DFT results

VFe2Zn3 intermetallic (P4/mmm); HISS (remark: doubtful: the cell isn't fully relaxed); density of states within about 0.4 eV of the Fermi level: 0.356 states/eV per atom; spin polarisation near the Fermi level: -31.68 %; largest spin moment on one atom: 3.289 μB
SrPt2O6 (strontium platinum oxide) (P-31m), neutral interstitial Pt (Pt_i), calculated in a cell of 27 atoms; LDA; density of states within about 0.4 eV of the Fermi level: 0.473 states/eV per atom
Zr7TaC4 (zirconium tantalum carbide) (P3m1); HSE06; density of states within about 0.4 eV of the Fermi level: 0.577 states/eV per atom; energy of mixing from Zr2C and Ta2C in the P-3m1 structure: 27.93 meV/atom
RhPdCuIn intermetallic (F-43m), Zn substitutional on In (Zn_In), x_Zn = 12.5%; HSE06; density of states within about 0.4 eV of the Fermi level: 0.230 states/eV per atom
ZrAgZn2 intermetallic (P4/mmm), Cu substitutional on Zn (Cu_Zn), 1 of 16 replaced; HISS; density of states within about 0.4 eV of the Fermi level: 0.425 states/eV per atom
HfZr4N4 (hafnium zirconium nitride) (I4/m), Bi substitutional on Hf (Bi_Hf), 1 of 4 replaced; GAM; density of states within about 0.4 eV of the Fermi level: 0.381 states/eV per atom
Zr8Ni15PdSb8 (zirconium nickel palladium antimonide) (P3m1); HSE12s; density of states within about 0.4 eV of the Fermi level: 0.448 states/eV per atom
Ni3AuInBi intermetallic (P3m1), neutral Ni vacancy (V_Ni) (next to 3 Au, 3 Bi, 2 In and 6 Ni), calculated in a cell of 36 atoms; r2SCAN; density of states within about 0.4 eV of the Fermi level: 0.548 states/eV per atom
Zr4SnSe5Te5 (P3m1), S substituting for Se (site 5 of 5), 1 in 20; r2SCAN+D3(BJ); density of states within about 0.4 eV of the Fermi level: 0.200 states/eV per atom
Ti5Hf2C2N5 (C2/m), neutral Hf vacancy (V_Hf), calculated in a cell of 42 atoms; optB88-vdW; density of states within about 0.4 eV of the Fermi level: 0.312 states/eV per atom
ZrPtIn (F-43m), neutral In vacancy, 24-atom cell; SCAN+rVV10; density of states within about 0.4 eV of the Fermi level: 1.108 states/eV per atom
Ta3Ru intermetallic (Pm-3n), Mn substitutional on Ru (Mn_Ru), 1 of 8 replaced; vdW-DF3-opt2; density of states within about 0.4 eV of the Fermi level: 0.680 states/eV per atom
Ga2AlN2As (P3m1), Si substitutional on Al (Si_Al) (3-fold site), 1 of 6 replaced; r2SCAN+D4; density of states within about 0.4 eV of the Fermi level: 0.153 states/eV per atom
Hf2Nb2CN3 (P4/mmm), neutral Hf vacancy (V_Hf) (next to 2 C and 4 N), calculated in a cell of 32 atoms; PBEsol; density of states within about 0.4 eV of the Fermi level: 0.322 states/eV per atom
Sc6MnGa5 (Immm); PBEsol (remark: doubtful: it relaxed to a cell whose proportions differ from the given one's by over 8%); density of states within about 0.4 eV of the Fermi level: 0.431 states/eV per atom
MoMnFeGa intermetallic (F-43m), Ge substitutional on Ga (Ge_Ga), 1 of 8 replaced; LDA; density of states within about 0.4 eV of the Fermi level: 0.631 states/eV per atom
Mo12Ir2PtAl intermetallic (Pmm2); r2SCAN; density of states within about 0.4 eV of the Fermi level: 0.851 states/eV per atom
Pt3GaO8 (platinum gallium oxide) (R-3m), Hg substitutional on Ga (Hg_Ga), 1 of 4 replaced; r2SCAN+rVV10; density of states within about 0.4 eV of the Fermi level: 0.555 states/eV per atom
TiNi2 intermetallic (P63/mmc); r2SCAN; density of states within about 0.4 eV of the Fermi level: 1.278 states/eV per atom
SrPt2GaAl intermetallic (I-4m2); MS0; density of states within about 0.4 eV of the Fermi level: 0.442 states/eV per atom
Ba2DySbS6 (Fm-3m); PBEsol; density of states within about 0.4 eV of the Fermi level: 0.651 states/eV per atom; spin polarisation near the Fermi level: -71.73 %; largest spin moment on one atom: 4.719 μB
Ti2MoC2Si (P63mc), neutral Si on the C site (Si_C) (next to 3 Mo and 3 Ti), calculated in a cell of 48 atoms; r2SCAN+D3(BJ); density of states within about 0.4 eV of the Fermi level: 0.305 states/eV per atom
TaW2MoS8 (tantalum tungsten molybdenum sulfide) (Cm), neutral Mo on the W site (Mo_W) (site 2 of 2), calculated in a cell of 24 atoms; GFN1-xTB (tight binding); density of states within about 0.4 eV of the Fermi level: 0.319 states/eV per atom
Hf5ZrFeSn2 (Amm2); r2SCAN+rVV10; density of states within about 0.4 eV of the Fermi level: 0.809 states/eV per atom; energy of mixing from Zr6FeSn2 and Hf6FeSn2 in the P-62m structure: 12.60 meV/atom
MgLa2Pt3Zn4 (P-4m2), neutral La-on-Zn antisite (site 2 of 3), 30-atom cell; r2SCAN; density of states within about 0.4 eV of the Fermi level: 0.528 states/eV per atom
ZrPd5As (zirconium palladium arsenide) (P4/mmm); r2SCAN+rVV10; density of states within about 0.4 eV of the Fermi level: 0.348 states/eV per atom
VNiGa intermetallic (I4mm), neutral vanadium on the Ni site, calculated in a cell of 27 atoms; BEEF-vdW; density of states within about 0.4 eV of the Fermi level: 0.833 states/eV per atom; spin polarisation near the Fermi level: -3.32 %; net spin moment of the cell: 1.603 μB; largest spin moment on one atom: 0.844 μB
Hf4Zr3N7 (C2/m), neutral Zr vacancy (site 1 of 2), 42-atom cell; r2SCAN; density of states within about 0.4 eV of the Fermi level: 0.280 states/eV per atom
La3Pt2NiIn3 (P31m), neutral Pt vacancy, 27-atom cell; rev-vdW-DF2; density of states within about 0.4 eV of the Fermi level: 0.725 states/eV per atom
Rb2TaF2Br4 (C2/m), Se substitutional on Br (Se_Br) (site 2 of 2), 1 of 16 replaced; HSE06; density of states within about 0.4 eV of the Fermi level: 0.227 states/eV per atom
HfCu2Al intermetallic (P63/mmc), neutral interstitial Cu (Cu_i), calculated in a cell of 32 atoms; LDA; density of states within about 0.4 eV of the Fermi level: 0.347 states/eV per atom
Ru2Co3Ni5 intermetallic (P3m1); r2SCAN; density of states within about 0.4 eV of the Fermi level: 1.099 states/eV per atom; spin polarisation near the Fermi level: -38.55 %; largest spin moment on one atom: 1.961 μB